| compound | case | functional | remark | result |
|---|---|---|---|---|
| cation-codoped polar orthorhombic ZrO2 containing Gd (6.25% of cation sites) and Nb (6.25% of cation sites) | no applied stress, one quasirandom Zr28Gd2Nb2O64 supercell, single-domain homogeneous reversal by way of the T phase (P4_2/nmc) | r2SCAN+rVV10 | not checked against measurements | ferroelectric switching energy barrier 28.8 meV per formula unit; reaction energy of polarization switching, E_final − E_initial, without dopant rearrangement -3.8 meV per formula unit; spontaneous polarisation along c, taken as half the switched charge 53.0 μC/cm2 |
| vacancy-compensated, anion-doped Pca2₁ ZrO2 with N on 3.12% of anion sites and 1.56% of O sites empty | stress-free Zr32O61N2 supercell, uniform polarization switching through the Pbcm phase, oxygen passing through the cation planes | DFT (LDA) | not checked against measurements | ferroelectric switching energy barrier 148.0 meV per formula unit; reaction energy of polarization switching, E_final − E_initial, without dopant rearrangement 17.3 meV per formula unit; spontaneous polarisation along c, taken as half the switched charge 66.6 μC/cm2 |
| Pca2_1 ZrO2:(Al,Sc) with 3.12% Al and 3.12% Sc on the cation sublattice and 1.56% charge-compensating V_O on the O sublattice | stress-free, one Zr30AlScO63 SQS, most favourable unconstrained ferroelectric reversal path identified in a cell of 32 f.u. | DFT (LDA) | not checked against measurements | ferroelectric switching energy barrier 30.4 meV per formula unit |
| polar orthorhombic (Pca21) HfO2 | (111) film at +3% biaxial strain, uniform polarization reversal through the tetragonal structure | DFT-r2SCAN | not checked against measurements; the tetragonal structure is no minimum here, so the path may pass by others | ferroelectric switching energy barrier 52.6 meV per formula unit; spontaneous polarisation along c, taken as half the switched charge 41.3 μC/cm2 |